Formula; Space group; System; Functional; Calculated band gap [eV]; experiment
C8H7ClO2Ru; P-1; -; PBEsol0; 4.78; -
FeZr2Ga2 intermetallic; P4/mbm; lattice fixed to that of FeTi2Ga2; PBEsol+DMFT; 0.00; -
SiH3Cl; Cmc2_1; -; TASK; 7.86; -
hexagonal WSi2; P6_222; +1% uniaxial strain parallel to [0001]; M06-2X; 2.62; WSi2 (hexagonal, P6222): band gap = 0.4 eV (film, resistivity vs temperature)
Pd2Pb intermetallic; P6_3/mmc; -; LDA; 0.00; -
HfMoVTe6 (hafnium molybdenum vanadium telluride); P3m1; -; r²SCAN+rVV10; 0.00; -
Cd2Zn2S3Se; P3m1; -; HSE03; 2.14; -
CdCu6In intermetallic; P-6m2; -; r2SCAN; 0.00; -
AlIn2P2As; I4/mmm; -; HSE06; 0.00; -
GaCuOS; P2_1/c; -; HSE06; 1.43; -
Pd2Ca2TeSeO12; C2; -; HSE03; 3.29; -
CoRhF6 (cobalt rhodium fluoride); R-3; -; LDA+U; 0.00; -